{"compound": "amorphous SiO2 with a methylated surface, used as a model of SiOCH, having 2.8 Si-CH3 and 1.4 OH per square nanometer", "system": "reaction OH* + iPrOH → OiPr* + H2O (iPrOH = isopropanol), 1.45 nm² supercell, gas pressure 10 Pa", "method": "transition-state theory on rev-vdW-DF2//r2SCAN+rVV10", "remark": "this method missed its lab check on sticking probabilities; one patch of a glass that a learned potential made; the slab may have a lower form", "Arrhenius activation energy referenced to the adsorbed state at 250 °C [eV]": 1.25, "log10(k/s⁻¹) from the adsorbed state at 250 °C": -0.5, "log10 of the backward rate constant (s⁻¹) at 250 °C": 1.2, "lg of the reactive collision probability at the surface at 250 °C": -11.0}